We ran HSE06-D3(BJ)//r²SCAN+rVV10 on the etch step (*Ge)2(*GeH)Si(OH) + H2O(g) + H2O(g) → (*Ge)(*GeH)Si(OH)2 + *GeH + H2O(g) (H2O breaking the Si-Ge back bond, with a second H2O as the proton's relay) on Si₀.₅Ge₀.₅(100) surface with OH on the Si atom and H on the Ge atom of every dimer, on alternating sides of the dimer row (at the Si that starts bonded to O at 1.66, Ge at 2.39, Ge at 2.39 and Ge at 2.46 Å, whose 2.39 Å bond breaks, 1.22 nm² cell) (remark: not checked against measurements; one random arrangement of the alloy) and found that its E_coads (both molecules before reaction, negative when bound) is -1.26 eV, its energy of reaction for infinitely separated reactants and products is -0.26 eV, its E(separated products) − E(separated reactants) at the best site found is -0.35 eV, its energy of the adsorbed products relative to the separated reactants is -0.74 eV and its desorption energy E_des of the volatile product is 0.48 eV.
When the reaction O-H* + SiCl4 + NMe3 → O-SiCl3* + NMe3·HCl (first ligand exchange) on α-cristobalite SiO2(101) with 4.9 single silanols per nm² (1.63 nm² cell) is calculated with HSE06-D3(BJ)//r²SCAN+rVV10 with a ωB97M-V cluster correction (remark: not checked against measurements), the ΔE_coads, both molecules before reaction, negative if bound is -1.40 eV, the energy of reaction ΔEr (reactants and products both separated) is -1.17 eV, the ΔE (separated reactants → adsorbed products, before desorption) is -2.70 eV and the volatile by-product desorption energy is 1.53 eV.
We ran HSE06-D3(BJ)//r²SCAN+rVV10 with a CCSD(T) cluster correction on the etch step (*Ge)GeH3 + HF(g) + H2O(g) → *GeH + GeH3F(g) + H2O(g) (HF breaking the last Ge-Ge back bond, with H2O as the proton's relay) on (111) surface of germanium with every outermost atom terminated by a single hydrogen atom (1.25 nm² cell) (remark: not checked against measurements) and found that its E_coads (both molecules before reaction, negative when bound) is -0.61 eV, its energy of reaction for infinitely separated reactants and products is 0.23 eV, its energy of the adsorbed products relative to the separated reactants is -0.30 eV and its total desorption energy of the two gaseous products is 0.53 eV.
We ran r²SCAN+rVV10 on the etch step *Zn + *SH + HCl(g) + H2O(g) → *Zn-Cl + H2O(g) + H2S(g) (HCl turning SH into H2S, with H2O as the proton's relay) on zinc-blende ZnS(110), one H₂S per outermost Zn, one in three present as SH + H (1.22 nm² cell) (remark: not checked against measurements; the reference surface relaxed to a lower form) and found that its E_coads of both molecules before reaction (negative if bound) is -0.78 eV, its reaction energy at infinite separation of both reactants and products is -0.38 eV, its best-site net reaction energy including product desorption, relative to the separated reactants is -0.39 eV and its reaction energy before product desorption, relative to the separated reactants is -0.37 eV.
When the etch step *TiF2 + *O + HF(g) + H2O(g) → *TiF2-F + *O-H + H2O(g) (HF splitting its H-F bond over TiF2 and O, with H2O as the proton's relay) on fluorinated rutile TiO₂(110) (5.2 terminal F/nm², 5.2 bridging F/nm²) (at a site where one Ti atom starts bonded to O at 1.86, O at 1.90, O at 1.90, O at 2.02, F at 1.97, F at 1.97 Å, 1.15 nm² cell) is calculated with RPBE//r²SCAN+rVV10 (remark: not checked against measurements; sensitive to the slab's thickness; the surface is metastable, as it has a lower form), the E_coads of both molecules before reaction (negative if bound) is -0.20 eV and the reaction energy at infinite separation of both reactants and products is 1.07 eV.
When the etch step (*N)2(*NH)ZrF + HF(g) + H2O(g) → (*N)2ZrF2···*NH2 + H2O(g) (HF adding across the Zr-N back bond (to *NH), with H2O as the proton's relay; Zr in place of the reacting Si atom; the site also has a dative bond to *NH) on β-Si3N4(0001) with 6.0 NH2 and 6.0 NH per nm² (1.50 nm² cell) is calculated with r²SCAN+rVV10 (remark: not checked against measurements; a proton is already shared or passed in the adsorbed state), the E_coads (both molecules before reaction, negative when bound) is -1.50 eV.
When the etch step *Al + *OH + HF(g) + H2O(g) → *Al-F + H2O(g) + H2O(g) (HF turning OH into H2O, with H2O as the proton's relay) on hydroxylated α-Al₂O₃(11̄02) slab with a terminal OH density of 4.1 nm⁻² and a bridging OH density of 4.1 nm⁻² (1.22 nm² cell) is calculated with HSE06-D3(BJ)//r²SCAN+rVV10 (remark: not checked against measurements), the E_coads (both molecules before reaction, negative when bound) is -2.65 eV, the energy of reaction for infinitely separated reactants and products is -0.51 eV, the energy of the adsorbed products relative to the separated reactants is -4.12 eV and the total desorption energy of the two gaseous products is 3.61 eV.
When the etch step (*NH)2(*O)Si(OH) + HF(g) + H2O(g) → (*NH)(*O)SiF(OH) + *NH2 + H2O(g) (HF breaking the Si-N back bond, with H2O as the proton's relay) on amorphous Si₂N₂O with 1.7 × 10¹⁴ NH₂/cm², 3.4 × 10¹⁴ OH/cm² and 3.4 × 10¹⁴ NH/cm² (at the Si that starts bonded to O at 1.62, O at 1.66, N at 1.70 and N at 1.73 Å, whose 1.73 Å bond breaks, 1.18 nm² cell) is calculated with RPBE//r²SCAN+rVV10 (remark: not checked against measurements; one patch of a glass that a learned potential made; one site of one small amorphous model; the surface is metastable, as it has a lower form), the E_coads (both molecules before reaction, negative when bound) is -0.85 eV.
When the etch step (*Si)3Si(CH3) + HF(g) + HF(g) → (*Si)3SiF + CH4(g) + HF(g) (HF replacing CH3, with a second HF as the proton's relay) on silicon (111) with a full monolayer of CH₃, one on each top-layer atom (1.15 nm² cell) is calculated with HSE06-D3(BJ)//r²SCAN+rVV10 (remark: not checked against measurements), the E_coads (both molecules before reaction, negative when bound) is -0.47 eV, the energy of reaction for infinitely separated reactants and products is -1.26 eV, the energy of the adsorbed products relative to the separated reactants is -1.68 eV and the total desorption energy of the two gaseous products is 0.43 eV.
When the etch step (*C)2Si(OH)2 + H2O(g) + H2O(g) → (*C)Si(OH)3 + *CH + H2O(g) (H2O breaking the Si-C back bond, with a second H2O as the proton's relay; once the site has reacted with 1 H2O) on 4H-SiC(0001), with one H on each top Si atom (0.98 nm² cell) is calculated with r²SCAN+rVV10 (remark: not checked against measurements; on the hexagonally stacked one of this polytype's two terraces), the E_coads (both molecules before reaction, negative when bound) is -1.02 eV, the energy of reaction for infinitely separated reactants and products is -0.58 eV, the energy of the adsorbed products relative to the separated reactants is -1.09 eV and the desorption energy E_des of the volatile product is 0.51 eV.
When the etch step *Ga + *AsH + HF(g) + NH3(g) → *Ga-F + *AsH-H + NH3(g) (HF splitting its H-F bond over Ga and AsH, with NH3 as the proton's relay) on GaAs(100)-(2×2), ending in As dimers with one H each (1.28 nm² cell) is calculated with ωB97M-V//r²SCAN+rVV10 (remark: not checked against measurements), the E_coads of both molecules before reaction (negative if bound) is -1.05 eV, the reaction energy at infinite separation of both reactants and products is -0.23 eV, the reaction energy before product desorption, relative to the separated reactants is -0.48 eV and the ΔE_des of the gaseous product is 0.26 eV.
When the etch step *In + *OH + HF(g) + NH3(g) → *In-F + H2O(g) + NH3(g) (HF turning OH into H2O, with NH3 as the proton's relay) on bixbyite In₂O₃(111), hydroxylated, bridging OH at 3.4 per nm² (1.78 nm² cell) is calculated with rev-vdW-DF2//r²SCAN+rVV10 (remark: not checked against measurements), the E_coads (both molecules before reaction, negative when bound) is -1.82 eV, the energy of reaction for infinitely separated reactants and products is 0.08 eV, the E(separated products) − E(separated reactants) at the best site found is -0.37 eV and the energy of the adsorbed products relative to the separated reactants is -1.60 eV.
We ran r²SCAN+rVV10 on the etch step *GaF3 + *O + HF(g) + H2O(g) → *GaF3-F + *O-H + H2O(g) (HF splitting its H-F bond over GaF3 and O, with H2O as the proton's relay) on fluorinated β-Ga2O3(010), with 2.9 terminal F and 8.7 bridging F per nm² (1.37 nm² cell) (remark: not checked against measurements; the surface is metastable, as it has a lower form) and found that its E_coads (both molecules before reaction, negative when bound) is -2.82 eV and its energy of reaction for infinitely separated reactants and products is -0.96 eV.
We ran ωB97M-V//r²SCAN+rVV10 on the etch step *ZnF2 + *O + HF(g) + H2O(g) → *ZnF2-F + *O-H + H2O(g), where F is shared with Zn and Zn (HF splitting its H-F bond over ZnF2 and O, with H2O as the proton's relay) on fluorinated wurtzite ZnO(0001), with 5.6 bridging F per nm² (1.08 nm² cell) (remark: not checked against measurements; the polar slab has an unscreened field) and found that its E_coads of both molecules before reaction (negative if bound) is -1.98 eV and its best-site net reaction energy including product desorption, relative to the separated reactants is -0.91 eV.
When the etch step *SnF2 + *O + HF(g) + HF(g) → *SnF2-F + *O-H + HF(g) (HF splitting its H-F bond over SnF2 and O, with a second HF as the proton's relay) on rutile SnO₂(110) fluorinated to 4.7 terminal F and 4.7 bridging F per nm² (at a site with one Sn that starts bonded to O at 2.02, O at 2.02, O at 2.03, O at 2.03, F at 2.08 and F at 2.08 Å, 1.29 nm² cell) is calculated with HSE06-D3(BJ)//r²SCAN+rVV10 (remark: not checked against measurements; sensitive to the slab's thickness), the E_coads (both molecules before reaction, negative when bound) is -0.77 eV, the energy of reaction for infinitely separated reactants and products is 1.04 eV, the energy of the adsorbed products relative to the separated reactants is 0.48 eV and the desorption energy E_des of the volatile product is 0.56 eV.
We ran rev-vdW-DF2//r²SCAN+rVV10 on the etch step *GaCl + *N + HF(g) + HF(g) → *GaCl-F + *N-H + HF(g), where F is shared with Ga and Ga (HF splitting its H-F bond over GaCl and N, with a second HF as the proton's relay) on (0001) surface of GaN with an Cl : top-Ga ratio of 3 : 4 (at a site where one N atom starts bonded to Ga at 1.93, Ga at 1.94, Ga at 1.95, Ga at 1.98 Å, 1.05 nm² cell) (remark: not checked against measurements; other bonds change too; the polar slab has an unscreened field) and found that its E_coads of both molecules before reaction (negative if bound) is -0.72 eV and its best-site net reaction energy including product desorption, relative to the separated reactants is 0.63 eV.